Simulation summary

amorphous In-Ga-Zn-O (In:Ga:Zn = 1:2:1), O atom (bonded to 2 In and 1 Ga; 3.98 Å from the defect) at an O vacancy holding one H (charge +1; as H on metal; the missing O was bonded to 1 In and 2 Ga; nearest metals Ga at 1.9 Å, In at 2.0 Å, Ga at 2.9 Å, In at 3.1 Å and Zn at 3.3 Å) / DFT (r2SCAN) (remark: such values missed their lab check; a learned potential made the glass; includes a lasting rearrangement of the glass; the sign means little, as η is near 1) / ¹⁷O NMR quadrupolar coupling parameter C_Q: 5.24 MHz / asymmetry parameter η of the electric field gradient tensor: 0.94
LiAl (lithium aluminide) in #227, Li–vacancy pair on the Al sublattice / DFT-PBEsol (remark: not checked against measurements; its lowest form is Li vacancy plus 2 × Li on Al's site) / complex binding energy (Li vacancy and 2 × Li on Al's site, positive = bound): -0.33 eV
bare Ru(0001), dicobalt hexacarbonyl tert-butylacetylene adsorbed, 1.01 nm² cell / r2SCAN+rVV10 (remark: the adsorbed molecule has a nearly broken bond) / non-dissociative adsorption energy (negative if bound): -7.26 eV
the gas-phase dissociative ionization e⁻ + Htfac → tfac + H⁺ + 2 e⁻, parent molecule: trifluoroacetylacetone (enol), tfac: the neutral radical of the trifluoroacetylacetonato ligand / r2SCAN-D4//ωB97X-D3(BJ) / 0 K thermochemical threshold energy: 17.58 eV
an adlayer of atomic Mo on Mo/N-terminated β-Mo2N(001), 1.08 nm² cell / optB88-vdW//rev-vdW-DF2 (remark: not checked against measurements; at best metastable in rev-vdW-DF2) / adlayer formation energy per adsorbate at 20.4/nm², with bulk Mo as the reference state: 0.51 eV
neutral C atom interacting with a neutral Zr atom in vacuum, lowest-energy state found, with respect to the isolated atoms / scalar-relativistic r2SCAN (remark: not checked against measurements) / interaction energy ΔE_int at 0.4 Å: 980.3 eV / interaction energy ΔE_int at 0.45 Å: 709.3 eV / interaction energy ΔE_int at 0.5 Å: 526.4 eV / interaction energy ΔE_int at 0.6 Å: 306.2 eV
Re (rhenium) in #194, (0001) intrinsic stacking fault of type I2 with an He interstitial / RPBE on r2SCAN geometries (remark: not checked against measurements) / segregation energy at the lowest-energy site in the fault (negative = bound): 0.035 eV / segregation energy at the lowest-energy site near the fault (negative = bound): 0.004 eV
antipolar orthorhombic (Pbca) HfO2 with Gd on 3.12% of the cation sites and Ta on 3.12% of the cation sites, stress-free, one quasi-random Hf30GdTaO64 cell / DFT (LDA) (remark: not checked against measurements) / shortest axis of the pseudocubic unit cell: 4.957 Å / intermediate pseudocubic lattice parameter: 5.009 Å / maximum pseudocubic lattice parameter: 5.182 Å
amorphous In-Ga-Zn oxide (In:Ga:Zn = 2:1:1), In atom (bonded to 5 O; to 6 O without the defect; 2.41 Å from the defect) at an O vacancy (charge +2; the missing O was bonded to 2 In and 1 Zn; nearest metals In at 2.2 Å, Zn at 2.4 Å, In at 2.4 Å, In at 3.1 Å and Zn at 3.2 Å) / DFT (r2SCAN) (remark: such values missed their lab check, which had only other elements; a learned potential made the glass) / ¹¹⁵In nuclear quadrupole coupling constant (C_Q): -159 MHz / asymmetry parameter η of the electric field gradient tensor: 0.46
monoclinic hafnium(IV) oxide in #14, H_i–N_i, total spin moment of 1 μB in the +3 charge state and 0 μB in the +2 charge state, with a metastable structure in the +2 charge state / DD-r2SCAN (remark: the pair isn't bound at some charges; the host also self-traps holes; such values missed their lab check) / vertical emission energy for radiative hole capture at charge state +2: 0.38 eV / E_abs for hole photoemission to the valence band from q = +3 (vertical): 4.40 eV
scandium- and chlorine-doped TiO2 anatase (1 Sc in place of titanium and 1 Cl in place of oxygen in 8 formula units), single-domain Cm phase, lowest-energy configuration sampled, clamped at its stress-free lattice, 0 K, parent anatase axes ordered a ≤ b / DFT (LDA) (remark: the same calculation in r2SCAN+rVV10 missed its lab check; a very soft mode makes the permittivity uncertain along one axis; functionals give different space groups; the cell is polar, so this may be a frozen ferroelectric's response) / minimum principal static relative permittivity: 23.6 / intermediate principal static relative permittivity: 43.6 / largest principal static dielectric constant: 143
neutral Al atom interacting with a neutral Sr atom in vacuum, lowest unrestricted SCF solution located / scalar-relativistic r2SCAN / total spin squared ⟨S²⟩ at an interatomic distance of 0.2 Å: 0.75 / total spin squared ⟨S²⟩ at an interatomic distance of 0.25 Å: 0.75 / total spin squared ⟨S²⟩ at an interatomic distance of 0.3 Å: 3.76 / total spin squared ⟨S²⟩ at an interatomic distance of 0.35 Å: 3.76 / total spin squared ⟨S²⟩ at an interatomic distance of 0.4 Å: 0.75 / total spin squared ⟨S²⟩ at an interatomic distance of 0.45 Å: 0.75
the reaction HCl* → Cl* + H* on Si-terminated IrSi(011) (axes b < a < c) / RPBE//rev-vdW-DF2 / E_TS − E_IS, with the adsorbed reactant as initial state: 0.23 eV / transition-state energy referenced to the vapour-phase reactant: 0.22 eV
MoBr2* dissociation to MoBr* + Br* at the (110) surface of molybdenum / non-spin-polarized r2SCAN+rVV10//rev-vdW-DF2 in VASP (remark: the same calculation in rev-vdW-DF2 missed its lab check; these minima needn't be the lowest) / forward energy barrier measured from the nearest reactant-side minimum along the reaction path: 0.240 eV / transition-state energy relative to the local minimum just after it on the reaction path: 0.398 eV
I-adsorbed Pt(111) (θ = 7.5 I/nm², initially adsorbate-free surface), reaction 1/2 I2(g) → I(surface), 0.80 nm^2 surface supercell / RPBE//r2SCAN+rVV10 (remark: r2SCAN+rVV10 missed its lab check; a rebuilt layer, which a real surface needn't reach; r2SCAN+rVV10's magnetism here may be an artefact) / mean ΔE_rxn from zero up to this coverage: -0.65 eV / coverage-averaged reaction energy, 5.0 nm⁻² → this coverage: -0.08 eV
freestanding (100)-oriented film of rocksalt MgO (Fm-3m, 4 cation layers thick), adsorbate-free / HSE06 on r2SCAN+rVV10 geometries (remark: not checked against measurements; the k-mesh can miss a band edge) / depth of the bulk conduction band minimum below the mean vacuum level of the two faces: -0.57 eV
gas-phase dissociative electron attachment e⁻ + Te(NH2)(NEtMe) → Te(NEtMe)⁻ + NH2 / B2GP-PLYP-D3(BJ)//ωB97X-D3(BJ) (remark: not checked against measurements) / 0 K thermochemical threshold energy: 0.57 eV
electron-impact ion-pair formation of Be⁺ and I⁻ from gas-phase BeI / r2SCAN-D4//ωB97X-D3(BJ) (remark: not checked against measurements) / 0 K thermochemical threshold energy: 8.51 eV
amorphous Ga-Zn mixed oxide with a molar Ga-to-Zn ratio of 5:1, O atom (of a hydroxyl; neighbours Ga at 1.89 Å (which has 5 O), Ga at 1.94 Å (3 O); H at 0.970 Å; 0.97 Å from the defect) at interstitial H (charge -1; as a hydroxyl; nearest metals Ga at 2.4 Å, Ga at 2.4 Å, Zn at 2.9 Å, Ga at 2.9 Å and Ga at 3.3 Å) / HSE06 on r2SCAN geometries (remark: such values missed their lab check; a learned potential made the glass; metals trap two of the electrons, and in HSE06 such forms are almost never as stable as charge +1) / ¹⁷O NMR quadrupolar coupling parameter C_Q: 7.98 MHz / asymmetry parameter η of the electric field gradient tensor: 0.73
Ge (germanium), Ru_i center / hybrid DFT (HSE06) (remark: an unsure finite-size correction; a lower state may be missing; spin-orbit coupling matters here, and is left out; less sure for a partly filled d or f shell; a charge may not be stable; this method missed its lab check) / charge-state transition level (+1/0) referenced to the VBM: 0.32 eV / charge-state transition level (+1/0) under the CBM: 0.44 eV / charge-state transition level (0/-1) referenced to the VBM: 0.37 eV / charge-state transition level (0/-1) under the CBM: 0.38 eV
cementite-type Pd3P / optB88-vdW//rev-vdW-DF2 (remark: not checked against measurements; counts from a falsely ferromagnetic state of an element) / harmonic formation enthalpy at 298 K relative to solid Pd and black P: -0.428 eV/atom
wurtzite GaN with Lu on 33.3% of the cation sites, (0001) film at -2% biaxial strain, one quasi-random Ga32Lu16N48 cell, single domain / r2SCAN+rVV10 (remark: this method missed its lab check) / effective thin-film piezoelectric coefficient d33,f (substrate-clamped, along the surface normal): 4.38 pm/V
gaseous bis(1-dimethylamino-2-methyl-2-propoxo)tin (Sn(dmamp)2), N atom (bonded to 3 C and Sn; one of 2 alike), in the isolated-molecule limit / HSE06 ΔSCF on r2SCAN+rVV10 geometries / vacuum-referenced N 1s core-level binding energy calibrated against one experimental peak: 404.88 eV / N 1s core-level shift with respect to N bound to 3 H atoms in gaseous NH3: -0.64 eV
Rh (elemental rhodium) in #225, vacancy-trapped oxygen, O coordinated by 3 Rh, vacancy formation energy included, O referenced to gas-phase O2 / PBEsol on rescaled r2SCAN geometries (remark: not checked against measurements) / solution energy E_sol excluding zero-point energy: 1.63 eV / ΔE_sol (with r2SCAN ZPE correction): 1.66 eV
CH2CHC(ads) → CHCHC(ads) + H(ads) on CoSi(100) with mixed Co/Si termination / harmonic transition-state theory on rev-vdW-DF2 (remark: this method missed its lab check on barriers; the saddle is mainly another motion than the bond's breaking) / log10 of the rate constant of the forward reaction in s⁻¹ at 200 °C: 5.1 / log10 of the rate constant of the forward reaction in s⁻¹ at 300 °C: 6.6 / log10 of the rate constant of the forward reaction in s⁻¹ at 400 °C: 7.6 / log10 of the reverse rate constant in s⁻¹ at 300 °C, per site at unit coverages: 8.0
bare (0001) face of beta-Si3N4, S atom (bonded to 2 H, and to Si of the surface) of intact adsorbed H2S, surface coverage 0.67 nm⁻² / r2SCAN+rVV10 (remark: the surface is metastable, as it has a lower form; at best metastable, as a reacted form is lower) / minimum S–H bond length: 1.35 Å / longest S–H bond length: 1.36 Å / d(S–Si_surf): 2.31 Å / vertical distance above the highest heavy atom of the adsorbate-free surface: 1.5 Å
amorphous In-Ga-Zn oxide (In:Ga:Zn = 3:1:1), O atom (bonded to 1 In, 1 Ga and 2 Zn at 1.92 to 2.17 Å), defect-free, quenched sample 2 / DFT (r2SCAN) (remark: such values missed their lab check; a learned potential made the glass) / ¹⁷O NMR quadrupolar coupling parameter C_Q: -2.32 MHz / asymmetry parameter η of the electric field gradient tensor: 0.79
GeO2 glass, reaction Ge-O + H2 → Ge-H + H-O of one molecule with one Ge-O bond, scission of a representative 1.74 Å bond, with 4 O around the attacked germanium and 2 Ge subtending 126° at the leaving oxygen / r2SCAN+rVV10 (remark: not checked against measurements; a learned potential made the glass) / energy of the unreacted molecule adjacent to the bond vs. the isolated molecule and guest-free glass: -0.09 eV
reactant complex of the gas-phase ligand exchange Ir(acac)(CO)2 + BCl3 → IrCl(CO)2 + BCl2OC(CH3)(CHC(CH3)(O)), singlet; acac: acetylacetonate / ωB97X-D3(BJ) / entropy with respect to the infinitely separated reactants (298 K, 1 bar): -172.9 J/(mol K) / Hirshfeld partial charge summed over the first reactant's atoms: 0.38 e
gas-phase DEA channel MoH(CO)3 + e⁻ → MoH(CO)2⁻ + CO / ωB97M-V//ωB97X-D3(BJ) (remark: not checked against measurements; a ground state's spin is unsure) / 0 K thermochemical threshold energy: -0.15 eV
parallel bilayer of CdI2-type PbCl2 on InSe in AbbA BcA stacking, atomic planes listed from the bottom, A/B/C for anions, layers strained to share one in-plane unit cell / rev-vdW-DF2 (remark: not checked against measurements) / calculated band-gap energy: 1.2 eV
non-crystalline SiO2 with 4.1 surface OH groups per square nanometer, tricarbonyl(trimethylenemethane)ruthenium adsorbed on a full inhibitor layer of butylphosphonic acid (bound by BuPO3H2 + OH* → PC4H10O3* + H2O; 3.4 per nm²), 1.45 nm² surface unit cell, gas-phase pressure of 10 Pa / transition-state theory on ωB97M-V//r2SCAN+rVV10 (remark: not checked against measurements; one patch of a glass that a learned potential made; the slab has a lower form; with estimated vibrations) / log10(θ) at adsorption-desorption equilibrium for the intact molecule, 250 °C, reactions ignored: -7.5